Cu (Fm3̄m), adsorbed F* on the (100) facet, unreconstructed vicinal (9 1̄ 1) surface, steps along [011], terrace width 11.4 Å, one F per 7.6 Å of step length, F at a mid-terrace site coordinated to 2 terrace Cu
functional: r2SCAN+rVV10 on rescaled PBEsol geometries
remark: not checked against measurements
ΔE vs. lowest-energy terrace site: 0.05 eV

MoC (P6̄m2), shear displacement of 1/3[112̄0] across the (0001) slip plane
functional: LDA on r2SCAN geometries
remark: not checked against measurements
γus (normal and lateral relaxation): 2294 mJ/m²

amorphous Ta₃N₅ network, reaction Ta-N + H2O → Ta-OH + H-N of one molecule with one Ta-N bond, one scissile bond of 2.06 Å selected for a low-lying transition state, with 6 N around the target Ta and 3 Ta around the leaving N, whose other bonds are at 103° and 119° to it
functional: r2SCAN+rVV10
remark: a learned potential made the glass; other bonds change too
zero-point vibrational energy correction for the pre-reactive complex with respect to the separated molecule and glass: 0.10 eV

Pt/NiSi(010) (single adatom, clean surface, Pnma setting with b shortest)
functional: transition-state theory on RPBE with r2SCAN+rVV10's prefactor
remark: the same calculation in r2SCAN+rVV10 missed its lab check on barriers; probably depends on the cell's size; the thin slab distorts; the surface is metastable, as it has a lower form
per-path rate constant for hopping in the direction with the second-lowest barrier at 25 °C: 3.3e-22 s⁻¹
per-path rate constant for hopping in the direction with the second-lowest barrier at 100 °C: 2.3e-15 s⁻¹
per-path rate constant for hopping in the direction with the second-lowest barrier at 250 °C: 1.5e-07 s⁻¹
per-path rate constant for hopping in the direction with the second-lowest barrier at 400 °C: 0.0032 s⁻¹